Calculated properties

the gas-phase dissociative electron attachment e⁻ + SOF4 → SOF3⁻ + F was studied in r2SCAN-D4//ωB97X-D3(BJ) (remark: not checked against measurements), where its thermochemical threshold at 0 K equals -0.52 eV.